crystal  symmetry  method  result
CuU2Si2O10(OH)2·6H2O  P-1  r2SCAN+U  mean net atomic charge of Cu from Bader analysis 1.33 e; mean net atomic charge of U from Bader analysis 3.10 e; mean net atomic charge of H from Bader analysis 0.64 e; mean net atomic charge of Si from Bader analysis 3.32 e; mean net atomic charge of O from Bader analysis -1.29 e
Sr2As  I4/mmm  r2SCAN+rVV10  mean net atomic charge of Sr from Bader analysis 1.19 e; mean net atomic charge of As from Bader analysis -2.11 e